First-principles data

## CaHgSi in F-43m, (310) surface
r2SCAN results
surface energy: 0.58 J/m²

## Na2Sr2N in P-3m1, (01-12) surface
r2SCAN results
work function: 2.48 eV

## Na₄Ni₂Si₁₉ in P4₂32
HSE06 results
volume: 17.8 Å³ per atom

## LiSi₃B₆ in Cmce
r2SCAN results
bulk modulus: 140 GPa

## Zn₂Sn₂AsP₃ in C2
strained cells' stresses (r²SCAN) results
longitudinal modulus, as AMSET was given it: 126 GPa

## LiAlGeSi₆As₂ in P2₁/m
r2SCAN results
net moment: 0.00 μB per atom

## TiW₆Re₃ in P4/mmm
PBEsol results
bulk modulus: 319 GPa

## (112) TiMoB₄ surface in Immm
r2SCAN results
work function: 4.61 eV

## DyNiSi in Pnma
r2SCAN results
resistivity at 300 K of a square wire 8 nm wide in r2SCAN: 40.7 μΩ cm

## CaLaO₂ in I4₁/amd
r2SCAN results
contrast of the reflectance between polarisations at 633 nm: 11 points
mean ε2 of the transitions between bands from 800 to 2500 nm: 3.8
mean absorption of a small sphere in water from 700 to 1350 nm: 11.8 μm² per μm³
mean absorption of a small sphere in water from 400 to 700 nm: 47.9 μm² per μm³

## NaY3Se4 in Cmmm
r2SCAN results
energy of formation: -2.01 eV per atom

## Au5InSi in P4/mmm
r2SCAN results
energy of formation: -0.07 eV per atom

## (101) orthorhombic-I zirconia surface in Pbca
r2SCAN results
surface energy: 1.45 J/m²
observed: ZrO2 (monoclinic, P21/c): mean surface energy 3.4 J/m² (surface enthalpy, anhydrous surface, averaged over facets, calorimetry on nanoparticles)

## Al₃BS₆ in P2₁
r2SCAN results
volume: 18.8 Å³ per atom

## lithium hexafluorostannate in P-31m, element: Sn
r²SCAN, harmonic results
lowest optical phonon at Γ (negative if imaginary) by r2SCAN: 175 cm⁻¹
highest phonon at Γ without the LO shift by r2SCAN: 572 cm⁻¹
lowest phonon among the waves that double the cell (negative if imaginary) by r2SCAN: 90 cm⁻¹
most imaginary phonon (negative, or 0 if there is none) by r2SCAN: 0 cm⁻¹
top of the phonon spectrum by r2SCAN: 630 cm⁻¹
mean phonon frequency by r2SCAN: 311 cm⁻¹

## Nb₂Co₂InSb in P-4m2
r²SCAN+rVV10 results
energy of formation: -0.27 eV per atom

## Ba₅C₂₄F₈ in P-3
r2SCAN results
energy of formation: -1.36 eV per atom

## Nd₂MgO₃ in Immm
PBEsol results
shear modulus: 85 GPa
Young's modulus: 211 GPa

## MgPd₄Au₃ in I4/mmm
r2SCAN results
net moment: 0.00 μB per atom

## ZrTa2Nb5 in I4/mmm
PBEsol results
volume: 18.0 Å³ per atom

## CoRu₃Ga₄ in Im-3m
Meep, on r²SCAN results
wire-grid extinction ratio at 365 nm: 24.7 dB
wire-grid transmittance at 365 nm: 65 %

## RbAg2Au3 in P6/mmm, (11-21) surface
r2SCAN results
work function: 3.52 eV

## Ba₄Zr₂SnTeO₁₂ in R3
r²SCAN with independent particles and HSE06's gap, where absorption reaches 1 per μm results
remark: by direct transitions alone, 0.20 eV above the indirect gap
photon energy at which absorption reaches 1 per μm: 3.49 eV

## Re₈CuAl₅ in P4/nmm
r2SCAN results
shear modulus: 145 GPa
Young's modulus: 366 GPa

## Mo₄C₁₅O₄N₃Cl₈ in Amm2
r2SCAN results
least plasma energy over polarisations: 0.20 eV
ratio of the second-greatest to the greatest of the three principal plasma energies: 0.30
share of sunlight that a flat surface absorbs: 60 %
transmittance of daylight through a film 10 nm thick: 87 %
plasmonic quality −ε1/ε2 at 633 nm: 0.00
reflectance at 633 nm: 37 %

## Mg2SeS in P-4m2, temperature: 300
r2SCAN results
lattice thermal conductivity along c at 300 K by the Boltzmann equation in r2SCAN: 17.80 W/(m K)

## Ca₄LaBiTa₂O₁₂ in P1, temperature: 300
r2SCAN results
lattice thermal conductivity in its best direction at 300 K by the Boltzmann equation in r2SCAN: 1.87 W/(m K)
mean lattice thermal conductivity with one isotope of each element at 300 K by the Boltzmann equation in r2SCAN: 1.77 W/(m K)
share of the heat-carrying phonons' scattering that is by four-phonon collisions at 300 K by the Boltzmann equation in r2SCAN: 16.8 %
free path beyond which half of the heat is carried at 300 K by the Boltzmann equation in r2SCAN: 28.0 nm
lattice thermal conductivity along a at 300 K by the Boltzmann equation in r2SCAN: 1.73 W/(m K)
lattice thermal conductivity along b at 300 K by the Boltzmann equation in r2SCAN: 1.78 W/(m K)

## Ta2W3Ge2Si8 in I4/mmm
r²SCAN+rVV10 results
shear modulus: 182 GPa
Young's modulus: 424 GPa

## Zr₂CN in P4/mmm
r2SCAN results
spin polarisation of the current, negative for the minority spin: 0.00 %
lowest plasma frequency of any direction: 6.02 eV
highest plasma frequency of any direction: 6.44 eV
resistivity times mean free path: 11.5 10⁻¹⁶ Ω m²
resistivity times mean free path, along the best axis: 10.9 10⁻¹⁶ Ω m²
resistivity times mean free path, along the worst axis: 11.9 10⁻¹⁶ Ω m²

## BaMg₂BiSb in P3m1
r2SCAN results
energy of formation: -0.88 eV per atom

## Sr₂Pr₃As₄Br in R-3m
HSE06 results
remark: 4f levels left out
calculated least direct gap: 0.86 eV

## Mg₂TiB₆ in Pbam
r2SCAN results
shear modulus: 129 GPa
Young's modulus: 310 GPa